First-principles data

According to PET-OMat-S (machine-learned potential), Fe2RuSn3 (Imma) has a compression modulus of 99 GPa. According to MACE-MPA-0 (machine-learned potential), NiNbO4 (C2/m) has a compression modulus of 141 GPa. At the PET-OMat-S (machine-learned potential) level, CoNiCu6 (R3m) shows a compression modulus of 155 GPa. According to HSE, Ca4CdAg3 (Im-3m) has a compression modulus of 33 GPa. At the GGA-PBEsol level, Zr2AuAl2 (P4/mbm) shows a compression modulus of 127 GPa. At the PET-OMat-S (machine-learned potential) level, CdHgZnSe3 (Cm) shows a compression modulus of 46 GPa. At the SevenNet-0 (machine-learned potential) level, La4CoBiSb (Amm2) shows a compression modulus of 51 GPa. According to PET-MAD-S 1.6 (machine-learned potential), InAl4P3As2 (Imm2) has a compression modulus of 71 GPa. According to PET-OMAD-S (machine-learned potential), Ta3WAl12 (Immm) has a compression modulus of 133 GPa. According to GGA-PBEsol, Mg2Pt5P2 (P4/mmm) has a compression modulus of 182 GPa. According to GGA-PBEsol, Y3Ga2Ge2 (C2/m) has a compression modulus of 81 GPa. At the PET-OMat-S (machine-learned potential) level, Y3Ag2PdSi2Ge (Amm2) shows a compression modulus of 89 GPa.